First-principles data

formula; space group; system; method; remark; calculated energy band gap [eV]; experimental value
C11H7AuIN; P-1; at 2 GPa; PBEsol+D3(BJ); -; 2.36; -
Pt3Ir2Al; Cmmm; -; HSE06; -; 0.00; -
Li2MgCdAs2; P-4m2; -; sX-LDA; -; 1.28; -
Li2CdGeSe2Te2; Fmm2; -; HSE06; -; 1.43; -
In4Ge4Te3S; Pm; -; r2SCAN+D3(BJ); doubtful: the gap is so narrow that the bands may be crossed or inverted; 0.11; -
chalcopyrite AgGaTe2; -; -1% uniaxial strain along [110]; r2SCAN; -; 0.73; unstrained AgGaTe2 (chalcopyrite, I-42d): band gap 1.32 eV (298 K, direct)
C7H8Cl2O4; C2; at 8 GPa; r2SCAN0; -; 6.15; -
HgO; F-43m; -; PBE0; -; 0.00; HgO (Pnma): band gap 2.19 eV (photoconductivity)
GeH4; C2/c; -; r2SCANh; -; 2.01; -
Zr6NO; R-3; -; HSE06; -; 0.00; -
C13H16Ru; P-1; at 2 GPa; DD-RSH-CAM; -; 5.39; -
K2SI3Br3; Fmm2; +2.4% biaxial strain in the (001) plane; HSE06; -; 1.53; -